Simulation summary

PET-OMat-S (machine-learned potential) predicts that NaS (space group P6$_3$/mmc, #194) (initially NiAs-type) has a ΔE relative to P63/mmc of 418.1 meV/atom.
r²SCAN predicts that BaMnPbBi (space group Imm2) (remark: doubtful: it includes the strain energy of another functional's geometry) has an enthalpy of formation of -0.48 eV atom⁻¹.
PBE+D3(BJ) predicts that Al4Te2SeS (space group P3m1) (+3% biaxial strain in the (0001) plane) has an E$_{strain}$ of 13.56 meV/atom and a direction-averaged in-plane stress σ$_{ip}$ (positive for tension) of 2.623 GPa.
PBE predicts that ordered Hg$_{0.5}$Zn$_{0.5}$Te (space group P3m1, #156) (remark: doubtful: the gap is so narrow that the bands may be crossed or inverted) has a calculated lowest direct band-gap energy E$_{dir}$ of 0.055 eV.